compound  space group  system  functional  net spin moment [Bohr magnetons per atom]
MnNiSrGe₂  I-4m2  -1.5% (110) biaxial strain  WC  0.55